Simulation summary

Sc2Te3 (space group P21/m) was studied in r2SCAN meta-GGA, where its electron band mass equals 0.64 m_0.